Computed values

When a (1 1 0) slab of Hf-Ta-Fe compound Hf$_5$TaFe$_4$ (P4/mmm) (8.8 Å thick film) is calculated with SOGGA, the WF is 4.2 eV. When a substitutional Cd impurity at the Sb site in Ni$_2$SnSb (nickel tin antimonide) (Pmmn) (1 out of 8) is calculated with WC, the DOS near E$_F$ (about ±0.4 eV) is 0.509 states/eV per atom. We ran DFT-PBEsol on PtAu3 (R-3m) and found that its DOS near E$_F$ (about ±0.2 eV) is 0.372 states/eV per atom and its Fermi-surface average of v$_F$ is 8.978 10⁵ m/s. We ran rev-vdW-DF2 on Mo2TiSe3Te3 (Cm) and found that its volume is 23 A^3/atom. We ran DFT-r2SCAN on a substitutional Sn impurity at the Ga site (12-fold site) in Ir-Ga compound IrGa$_2$ (P-62m) (1 out of 18) and found that its substitution energy is 1.0 eV. When CaPt$_2$AlGe (calcium platinum aluminum germanide) (P4/nmm) is calculated with DFT-PBEsol, the formation energy per atom is -0.9 eV/atom. We ran DFT (LDA) on Hf$_4$TiSSe$_9$ (Cm) (remark: doubtful: it includes the strain energy of another functional's geometry) and found that its formation energy per atom is -1.3 eV/atom. When neutral antisite Y on the Sc sublattice in YScB$_4$ (yttrium scandium boride) (P6/mmm) (pure-element reservoirs, 24-atom supercell) is calculated with DFT-PBEsol, the defect formation enthalpy ΔH$_f$ is 1.1 eV. We ran rev-vdW-DF2 on a (0 1 0) slab of InGa$_3$N$_2$Sb$_2$ (Cm) (7.6 Å thick film) and found that its EA is 4.2 eV. When the (001) surface of SiGe (P4122) (4.2 Å film, hydrogen-capped) is calculated with DFT-HSE06, the calculated direct gap E$_g$,dir is 3.372 eV. We ran DFT-PBEsol on a neutral O-site vacancy (site 2 of 3) in ordered Ge$_{0.2}$Si$_{0.8}$O$_2$ (F222) (pure-element reservoirs, 30-atom supercell) (remark: doubtful: two programs disagree under PBEsol) and found that its defect formation enthalpy ΔH$_f$ is 5.5 eV. When a substitutional Sc impurity at the Zr site in monoclinic zirconium molybdate (C2/c) (1 out of 4) is calculated with EV93, the net spin magnetic moment per cell is 0.996 μB and the largest local magnetic moment (spin contribution) is 0.110 μB. We ran mBEEF on ordered K$_{0.8}$Na$_{0.2}$At (R-3m) and found that its effective mass of electrons is 0.30 mₑ. When the (100) surface of Sr2MgIn2 (P4/mbm) (11.9 Å film) is calculated with DFT-PBEsol, the DOS near E$_F$ (about ±0.2 eV) is 0.768 states/eV per atom. We ran DFT-HSE06 on a neutral Na-site vacancy (site 2 of 2) in Na$_3$BrI$_2$ (Immm) (supercell of 30 atoms) (remark: doubtful) and found that its net spin magnetic moment per cell is 1 μB. When neutral antisite Cd on the Hg sublattice in Mg$_3$Cd$_2$HgTe$_6$ (magnesium cadmium mercury telluride) (P3m1) (pure-element reservoirs, 48-atom supercell) is calculated with DFT-PBEsol, the defect formation enthalpy ΔH$_f$ is -0.5 eV. We ran DFT (LDA) on Rb2CrF5 (P4/mmm) and found that its largest local magnetic moment (spin contribution) is 2.921 μB. We ran DFT-PBEsol on Sc3Ru2Al (P4/mmm) and found that its frequency of the lowest Γ-point optical mode (negative values denote imaginary frequencies) is 110.4 1/cm. When a (1 1 0) slab of Mg-Ag-Cu compound Mg$_3$AgCu$_2$ (P4/mmm) (8.8 Å thick film) is calculated with DFT-HSE06 (remark: doubtful), the DOS near E$_F$ (about ±0.2 eV) is 0.335 states/eV per atom. When BaCuCrTe$_3$ (barium copper chromium telluride) (P2$_1$/m) is calculated with DFT-HSE06, the largest local magnetic moment (spin contribution) is 3.467 μB. When a (1 0 0) slab of dicopper tin trisulfide (Cu$_2$SnS$_3$) (Cmc2$_1$) (17.0 Å thick film) is calculated with AM05 (remark: doubtful: it includes the strain energy of another functional's geometry), the surface energy γ is 0.3 J m⁻². We ran DFT (LDA) on a neutral Al vacancy (site 1 of 2) in In3AlN4 (Pm) (32-atom cell, from the pure elements) (remark: doubtful: it includes the strain energy of another functional's geometry) and found that its defect formation enthalpy ΔH$_f$ is 9.3 eV. When a (10-10) slab of Rh-Zn-Al compound RhZn$_2$Al$_6$ (P-62m) (12.3 Å thick film) is calculated with DFT-HSE06 (remark: doubtful: it includes the strain energy of another functional's geometry), the surface energy γ is 0.9 J m⁻². We ran DFT-HSE06 on a neutral Ga interstitial in In3GaP3Sb (Amm2) (32-atom cell) and found that its calculated max. energy gap near E$_F$ is 0.430 eV and its calculated E$_{gap}$ (HOMO-LUMO) is 0.000 eV.